According to DFT-r2SCAN, tetragonal ScFeC2 (P4/nmm, tetragonal) (remark: doubtful) has a single-crystal elastic constant C44 of 64.97 GPa, a VRH Poisson's ratio of 0.265, a polycrystalline longitudinal elastic wave velocity vl of 7.735 km s⁻¹, a transverse wave speed cT in a polycrystalline solid of 4.376 km s⁻¹ and a ΘD (elastic) of 665.2 K. At the DFT-r2SCAN level, tetragonal SrCu6As2 (P4/mmm, tetragonal) shows a mean atomic volume of 16.0 Å^3/atom.